Q: What does DFT (r2SCAN) give for Pr5B2C5 (P4/ncc)?
A: The density of states at the Fermi energy is 0.32 per eV per atom.

Q: What does DFT (r2SCAN) give for SrLaIr (P21/m)?
A: The density of states at the Fermi energy is 0.43 per eV per atom.

Task: estimate the DFT (r2SCAN) result for Ni20Al3B6 (Fm-3m).
Answer: density of states at the Fermi energy 0.44 per eV per atom

Q: What does DFT (r2SCAN) give for TbFeGe2 (P21/m)?
A: The density of states at the Fermi energy is 0.48 per eV per atom.

Task: estimate the DFT (r2SCAN) result for Hf3AsP2 (P63/mmc).
Answer: density of states at the Fermi energy 0.40 per eV per atom

Task: estimate the DFT (r2SCAN) result for CaMg2Ag2Sn2 (R-3m).
Answer: density of states at the Fermi energy 0.22 per eV per atom

Q: What does DFT (r2SCAN) give for Ca2Pt2AsP (Pmc21)?
A: The density of states at the Fermi energy is 0.077 per eV per atom.

Q: What does DFT (r2SCAN) give for YAgSi (P21/m)?
A: The density of states at the Fermi energy is 0.087 per eV per atom.